Computed values

- Be1 Cd1 Te2 (#8): r2SCAN and r2SCAN+rVV10 (remark: signs depend on the cell's orientation) linear electro-optic coefficient r$_{51}$ -1.23 pm/V, linear electro-optic coefficient r$_{62}$ 1.00 pm/V, linear electro-optic coefficient r$_{21}$ 0.98 pm/V, linear electro-optic coefficient r$_{13}$ -0.93 pm/V
- ordered Cd$_{0.25}$Zn$_{0.75}$Se (#38): r2SCAN and r2SCAN+rVV10 (remark: signs depend on the cell's orientation) linear electro-optic coefficient r$_{42}$ -2.73 pm/V, linear electro-optic coefficient r$_{23}$ -2.72 pm/V, linear electro-optic coefficient r$_{51}$ 2.63 pm/V, linear electro-optic coefficient r$_{13}$ 2.44 pm/V, linear electro-optic coefficient r$_{33}$ -0.20 pm/V
- Al1 Cs1 F4 (#189): r2SCAN meta-GGA (remark: signs depend on the cell's orientation) linear electro-optic coefficient r$_{11}$ -1.48 pm/V
- Se2 Si1 (#122): r2SCAN and r2SCAN+rVV10 (remark: signs depend on the cell's orientation) linear electro-optic coefficient r$_{41}$ -3.51 pm/V, linear electro-optic coefficient r$_{63}$ -3.11 pm/V